formula & symmetry & case & theory & largest lasting moment of a d shell in the paramagnet [μB] & largest instantaneous moment of a d shell [μB] \\
\hline
Fe$_{2}$Rh$_{3}$Cu & P-3m1 & - & PBEsol+DMFT & 2.810 & 2.989 \\
La$_{3}$Mn$_{2}$Sb$_{3}$O$_{14}$ & R-3m & - & PBEsol+DMFT & 4.854 & 4.869 \\
Mn3Ge & P63/mmc & Be substituting for Ge, 25% Be & PBEsol+DMFT & 1.554 & 2.426 \\
Fe$_{4}$Co$_{3}$ & - & slab model of the (001) surface, approx. thickness: 10 Å, orientation: {100} (parent cubic basis), substitution: Mn for outermost Fe & PBEsol+DMFT & 3.873 & 3.966 \\
Mg$_{4}$Ta$_{3}$MnN$_{8}$ & R-3m & neutral magnesium vacancy defect (Vac$_{\mathrm{Mg}}$) (site 2 of 2), periodic cell with 32 atoms & PBEsol+DMFT & 4.516 & 4.573 \\
Ta5Nb2C7 & R-3m & Cl substituting for C (site 3 of 4), 14.3% Cl & PBEsol+DMFT & 0.066 & 1.658 \\
W$_{2}$CrSe$_{4}$Te$_{2}$ & P3m1 & neutral selenium vacancy defect (Vac$_{\mathrm{Se}}$) (site 3 of 4), periodic cell with 36 atoms & PBEsol+DMFT & 1.549 & 2.615 \\
CrPt$_{6}$In & P4/mmm & - & PBEsol+DMFT & 3.469 & 3.727 \\